[GGA-PBEsol] CsCl-type AlNi: density of states within about 0.2 eV of the Fermi level = 0.414 states/eV per atom, mean Fermi velocity = 7.351 10⁵ m/s